Calculated properties

Q: What does GGA-PBEsol give for Ba2SrTi3O9 (Cmmm) (+2% biaxial strain in the (001) plane, other dimensions held)?
A: The theoretical Eg is 1.68 eV.